DFT results

wurtzite GaN alloyed with La at 8.33% of the cation sites, (0001) epitaxial film, +3% biaxial strain, alloy modeled by one Ga₄₄La₄N₄₈ SQS
functional: r²SCAN+rVV10
volume per cation site: 24.99 Å³
c/a lattice parameter ratio: 1.541
average internal structural parameter u: 0.3868
mean biaxial stress (tension positive): 10.0 GPa

Y-doped tetragonal (P42/nmc) Hf₀.₅Zr₀.₅O₂ with Y on 6.25% of cation sites and compensating vacancies on 1.56% of O sites, ε_xx = ε_yy = -1% referred to the polar phase's (111) plane, this phase's own lowest-energy orientation, one SQS realization, Hf₁₅Zr₁₅Y₂O₆₃
functional: r²SCAN+rVV10
remark: this method missed its lab check; the tetragonal cell is distorted, and is tetragonal only on average
average clamped static dielectric constant: 32.7
static permittivity normal to the film at fixed strain, with its fourfold axis at about 55° to the film's normal: 31.4
minimum principal value of the static relative permittivity tensor at fixed strain: 20.6
intermediate principal static dielectric constant (strain-clamped): 35.3
largest eigenvalue of the static dielectric tensor at fixed strain: 42.2

free-standing (001) slab of polar orthorhombic (Pca21) ZrO₂ with 8 cation layers, 2 × (2 F in place of one O) on each side of the 27 Å² cell, polar c-axis, sides named by the as-cut polarization direction
functional: one-shot HSE06 on r²SCAN+rVV10 orbitals and geometries
remark: not checked against measurements; the film left that phase as it relaxed, and what it became depends on the search
surface excess energy per unit area, averaged over the top and bottom surfaces and referenced to the crystal and free HF and H₂O at 0 K: -1.581 J/m²
E − E_ref (ref.: bulk monoclinic P21/c with isolated HF and H₂O at 0 K): -266.8 meV per cation

gas-phase dissociative ionization e⁻ + SbH2(tBu) → SbH2 + tBu⁺ + 2 e⁻
functional: B2GP-PLYP-D3(BJ)//ωB97X-D3(BJ)
remark: not checked against measurements
thermochemical threshold at 0 K: 8.76 eV

MgCp2 adsorbed on bare Co(0001), coverage 1.19 per nm², reacted: split into MgC5H5 (on Co) and C5H5 (on Co), 5 Mg-C bonds opened
functional: rev-vdW-DF2
remark: the same calculation in r2SCAN+rVV10 missed its lab check; other products may be lower
reactive adsorption energy E_ads vs. gas-phase adsorbate (more negative = stronger binding): -2.60 eV

4H-SiC (P63mc), P on Si's site next to interstitial O, 4H polytype, charge +1, C1 symmetry, local vibrational mode: the highest of 3 found about its light atoms, an asymmetric C-O-Si stretch
functional: PBEsol at r²SCAN's lattice
remark: the defect has a further local mode, which wasn't calculated
harm. freq.: 1260 cm^-1

D513 Ni2Al3(11-20) / 7 atomic planes of N-terminated rock-salt TiN(111) / D513 Ni2Al3(11-20) junction, bottom layer first, near-coincidence cell with 3, 14 and 3 surface unit cells, strain no more than 4.1%, twist angles between neighbouring crystals' close-packed directions θ_1 = 17°, θ_2 = 17°
functional: PBEsol + Landauer transport
remark: the same calculation in r2SCAN missed its lab check on sharp joins of pure metals; an idealized interface; its magnetic state is unsure; a lower structure may exist
AR: 5.87 fΩ m²
mean probability of electron backscattering at the interface: 77.3 %
Landauer G/A: 0.1318 ×10¹⁵ S/m²

OH-terminated amorphous TiO₂ (4.1 OH nm⁻²), reaction O-H* + TiCl4 → O-TiCl3* + HCl at a full inhibitor layer of bis(dimethylamino)dimethylsilane (bound by SiMe2(NMe2)2 + H* → SiC4H12N* + C2H7N; 2.0 per nm²), less one molecule per cell,, surface cell area 1.46 nm², p = 10 Pa
functional: transition-state theory on optB88-vdW//r²SCAN+rVV10
remark: not checked against measurements; one patch of a glass that a learned potential made; with estimated vibrations
common logarithm of the net per-site reaction rate in s⁻¹ at 150 °C, competition from other reactions ignored: 4.3
common logarithm of the net per-site reaction rate in s⁻¹ at 250 °C, competition from other reactions ignored: 4.2
common logarithm of the net per-site reaction rate in s⁻¹ at 350 °C, competition from other reactions ignored: 4.0

Mg–Br pair (neutral atoms, isolated), lowest potential curve found, separated-atom asymptote set to zero
functional: scalar-relativistic LDA
remark: not checked against measurements
interaction potential at an internuclear distance of 0.5 Å: 861.7 eV
interaction potential at an internuclear distance of 0.7 Å: 292.5 eV
interaction potential at an internuclear distance of 0.8 Å: 176.4 eV
interaction potential at an internuclear distance of 0.9 Å: 111.8 eV
interaction potential at an internuclear distance of 1 Å: 74.07 eV
interaction potential at an internuclear distance of 1.1 Å: 50.46 eV

lone molybdenum adatom at a close-packed step on Mo(110) whose edge has aluminum in every second site
functional: transition-state theory on PBEsol with r²SCAN+rVV10's prefactor
remark: the same calculation in r2SCAN+rVV10 missed its lab check on barriers; the adatom is metastable, as it's lower once it enters or rearranges the surface; the added element's arrangement is assumed
Γ_hop per path for step descent at 25 °C: 3.2e-26 s⁻¹
Γ_hop per path for step descent at 100 °C: 1.6e-18 s⁻¹
Γ_hop per path for step descent at 250 °C: 9.9e-10 s⁻¹
Γ_hop per path for step descent at 400 °C: 7.4e-05 s⁻¹

system of two uncharged Co atoms in free space, spin treatment: unrestricted, state: lowest found
functional: scalar-relativistic CCSD(T)
remark: unlike r2SCAN's
net number of unpaired electrons at 0.5 Å: 4
net number of unpaired electrons at 1.4 Å: 2

electron-impact cracking of RuO₂(OH) gas to RuO₂⁺ + OH + 2e⁻
functional: B2GP-PLYP-D3(BJ)//ωB97X-D3(BJ)
remark: not checked against measurements
thermochemical threshold at 0 K: 13.42 eV

amorphous SiO2 with 4.1 OH per nm², reaction O-H* + HfI4 → O-HfI3* + HI at a full inhibitor layer of acetic acid (bound by AcOH + OH* → C2H3O2* + H2O; 3.4 per nm²), less one molecule per cell,, 1.45 nm² cell
functional: ωB97M-V//r²SCAN+rVV10
remark: not checked against measurements; one patch of a glass that a learned potential made; the slab has a lower form
reaction energy to the adsorbed products, relative to the separated reactants: -1.25 eV

gas-phase electron-impact dissociative ionization ZrClBr + e⁻ → Cl⁺ + ZrBr + 2e⁻
functional: PBE0-D3(BJ)//ωB97X-D3(BJ)
remark: not checked against measurements; a ground state's spin is unsure
thermochemical threshold at 0 K: 18.23 eV

gaseous RhMe(CO)2, name: dicarbonyl(methyl)rhodium
functional: ωB97M-V//ωB97X-D3(BJ)
lowest-energy spin multiplicity: 1

polar orthorhombic HfO₂ (Pca2₁), substitutional Ba impurity at the Hf site (Ba_Hf)
functional: HSE06
full width at half maximum of the emission band at 300 K for electron capture at charge -1: 0.80 eV

clean (100)-oriented TiN surface, reaction [CH3O]* + Mo(NtBu)2(NMe2)2 → NMe2* + [CH3O]Mo(NtBu)2(NMe2) (Mo(NtBu)2(NMe2)2 = bis(tert-butylimido)bis(dimethylamido)molybdenum) at a full inhibitor layer of trimethoxy(propyl)silane (bound by Si(nPr)(OMe)3 → SiC5H13O2* + CH3O*; 1.7 per nm²), less one molecule per cell,, surface cell area 1.78 nm²
functional: rev-vdW-DF2//r²SCAN+rVV10
remark: not checked against measurements; from a constrained structure, not a true saddle; the constraint may raise the top; the products lie above the transition state
saddle-point energy relative to the isolated reactants: 0.31 eV

intermediate formed when TiF₄ undergoes gas-phase ligand exchange with AlCl₃ to yield TiClF₃ and AlCl₂F, S = 0, new bonds formed and old bonds not yet broken
functional: r²SCAN-D4//ωB97X-D3(BJ)
remark: not checked against measurements
relative enthalpy at 298 K (vs. separated reactants): -83.5 kJ mol⁻¹

SiCl₃CH₃_ads → SiCl₂CH₃_ads + Cl_ads on silicon-terminated TaSi₂(101̄2)
functional: r²SCAN+rVV10//rev-vdW-DF2
remark: the same calculation in rev-vdW-DF2 missed its lab check
activation energy from the adsorbed reactant: 0.66 eV
transition-state energy referenced to the vapor-phase reactant: 0.22 eV

non-crystalline In–Ga–Zn oxide with [In]:[Ga]:[Zn] = 5:1:6, O atom (bonded to 1 In, 1 Ga and 2 Zn; 3.43 Å from the defect) at interstitial H (charge +1; as a hydroxyl; nearest metals Zn at 2.3 Å, In at 2.4 Å, In at 2.5 Å, Zn at 2.6 Å and In at 3.0 Å)
functional: r2SCAN
remark: not checked against measurements; a learned potential made the glass; without the cell's charged background, about 0.2 eV higher per unit of positive charge; with the core hole its sign may differ
O 1s XPS binding energy shift (initial-state approximation) referenced to the mean of all O sites in the defect-free film: 0.21 eV
O 1s binding energy shift in the initial-state approximation, relative to the same atom without the defect: 0.15 eV

clean NiSi(010) (Pnma setting, b the shortest axis), O atom (bonded to C, and to Si of the surface; accepting an H bond from O) of intact adsorbed acetylacetone (enol), coverage 0.89 × 10¹⁴ cm⁻²
functional: PBEsol ΔSCF on r²SCAN+rVV10 geometries
remark: its lab check passed, but had no case like this; the thin slab distorts; the surface is metastable, as it has a lower form
O 1s binding energy (referenced to the Fermi level, calibrated to one measured line): 532.47 eV

cubic W (Im3̄m), Mn on a lattice site (Mn_W)
functional: r2SCAN
remark: it's magnetic in only some functionals
point-defect relaxation volume from a 216-site supercell calculation: -2.2 Å³
shortest defect–W distance: 2.75 angstrom
net atomic charge of the Mn defect atom from Bader analysis: 0.38 e
local magnetic moment of the Mn defect atom, positive when parallel to the cell's total moment: 3.17 Bohr magnetons

cyclo[CCH(O)CH₂CH₂CHCH](ads) + O(ads) → cyclo[CCH(O)CH₂CHCHCH](ads) + OH(ads) on Ru(101̄1)
functional: optB88-vdW//rev-vdW-DF2
remark: not checked against measurements
ΔE_rxn (species adsorbed separately): 0.16 eV

V–Pt pair (neutral atoms, isolated), spin treatment: unrestricted, state: lowest found
functional: scalar-relativistic Hartree-Fock
remark: unlike r2SCAN's
net number of unpaired electrons at 0.5 Å: 5

amorphous Ga2O3, O atom (bonded to 3 Ga; 3.50 Å from the defect) at interstitial H (charge -1; as a hydroxyl; nearest metals Ga at 2.4 Å, Ga at 2.6 Å, Ga at 2.7 Å, Ga at 2.8 Å and Ga at 2.9 Å)
functional: r2SCAN
remark: such values missed their lab check; a learned potential made the glass; metals trap two of the electrons, and in HSE06 such forms are almost never as stable as charge +1; includes a lasting rearrangement of the glass
oxygen-17 quadrupolar coupling C_Q: 5.53 MHz
quadrupole asymmetry parameter η: 0.32

deprotonation of aqueous [Fe(OH)₃(H₂O)₃] to give [Fe(OH)₄]⁻, 2 H₂O and H⁺
functional: r²SCAN-D4/SMD//B3LYP-D4 with no outer waters and a literature proton hydration energy
remark: the same calculation in ωB97M-V/SMD missed its lab check; the method's mean absolute error on like measurements is 4.0 log units
pKa (25 °C): 2.6

RuAl(110) (clean surface), O atom (bonded to C, and to Ru of the surface; one of 3 alike) of intact adsorbed Mo(CO)6, coverage 1.00 × 10¹⁴ cm⁻²
functional: PBEsol ΔSCF on r²SCAN+rVV10 geometries
remark: its lab check passed, but had no case like this; at best metastable, as a reacted form is lower
O 1s binding energy (referenced to the Fermi level, calibrated to one measured line): 531.21 eV

[MoO₃(C₂H₄NO₂)₂]2- in aqueous media, distorted octahedral, singlet, ligand bound by 2 amine N and 1 carboxyl O; ligand, in any protonation state: glycinate
functional: B3LYP-D4/C-PCM with no outer waters
N–H bond length of the H with the most positive partial charge: 1.022 angstrom
vibrational ZPE: 393.4 kJ mol⁻¹
coordination number of Mo: 6

monoclinic InGaZnO₄ (P2/m), defect pair of a Zn-on-Ga antisite defect and a vacant O site (Zn_Ga–Va_O), ordered cations, at the O site with nearest neighbours 2 Ga + 2 Zn (d_avg = 1.99 Å), spin moment 1 μB in the 0 charge state and 0 μB in the -1 charge state
functional: DD-r²SCAN + one-dimensional multiphonon theory with HSE06 coupling
remark: one charge is never the lowest (negative U); such values missed their lab check badly, and real capture can be far faster
direct multiphonon electron capture cross-section at 300 K, charge state 0: 3.6e-14 cm²

adsorbed SiCl₂N(CH₃)₂ on the silicon-terminated (210) surface of TiSi (indexed with b < c < a)
functional: rev-vdW-DF2
shortest interfacial N–Ti bond, adsorbate N to surface Ti: 2.28 angstrom
shortest interfacial Si–Ti bond, adsorbate Si to surface Ti: 2.51 angstrom
shortest interfacial Cl–Ti bond, adsorbate Cl to surface Ti: 2.60 angstrom
intra-adsorbate C–N bond length: 1.49 angstrom
intra-adsorbate N–Si bond length: 1.87 angstrom
longest Si–Cl bond in the adsorbed species: 2.33 angstrom

the reaction CH2CH* → CH2* + CH* on Al/Co-terminated CoAl(110)
functional: harmonic transition-state theory on r²SCAN+rVV10//rev-vdW-DF2
remark: the same calculation in rev-vdW-DF2 missed its lab check on barriers; the slab's lower magnetic state isn't used
base-10 logarithm of the forward reaction rate constant in s⁻¹ at 200 °C: 0.1
base-10 logarithm of the forward reaction rate constant in s⁻¹ at 300 °C: 2.4
base-10 logarithm of the forward reaction rate constant in s⁻¹ at 400 °C: 4.1
log₁₀(k_−1/s⁻¹), reverse step, per site with θ = 1 for each reacting adsorbate, T = 300 °C: 0.8

gaseous PtBr2
functional: PBE0-D3(BJ)
remark: spin-orbit coupling is treated only roughly
dipole moment of the molecule, μ: 0.00 D
HOMO energy, E_HOMO: -8.20 eV
theoretical HOMO–LUMO gap: 3.15 eV
zero-point vibrational correction: 4.0 kJ mol⁻¹
standard-state entropy at 298 K: 304 J/(mol K)
strongest infrared absorption peak, harmonic wavenumber: 313 cm^-1